Si(100)-(2×1) with one OH and one H coadsorbed on each dimer in a non-alternating arrangement along the row, P atom (in Cl2P; bonded to 2 Cl, and to Si of the surface) of reacted PCl3 (split into Cl2P (on Si) and Cl (on Si)), adsorbate coverage of 0.85 per nm²; r2SCAN+rVV10 (remark: the surface is metastable, as it has a lower form; other products may be lower); shortest P–Cl bond: 2.08 angstrom; largest bonded P–Cl distance: 2.10 angstrom; P(adsorbate)-Si(surface) bond distance: 2.32 angstrom; z coordinate relative to the highest non-hydrogen atom of the slab without adsorbate: 0.8 angstrom